formula & symmetry & system & functional & remark & result \\
\hline
Ba3Ca2SnS6 & #5 & same cell size and shape as Ba3Pb2SnS6 & DFT (PBEsol) & - & total (electronic + ionic) dielectric constant 24.3 \\
CaSc2TiO6 & #146 & - & r2SCAN meta-GGA & doubtful & average electron effective mass 4.70 m₀ \\
ZrNbN2 & #174 & same cell size and shape as ZrWN2 & r2SCAN meta-GGA & - & e-ph resistivity at 300 K (I ∥ ab) 111.5 uOhm cm; phonon resistivity ρph parallel to c at T = 300 K 59.35 uOhm cm; total EPC strength λ 0.557; conduction-electron mean free path at 300 K 3.219 nm \\
Sn3Te5Se & #146 & - & rVV10 & - & bulk modulus 43 GPa \\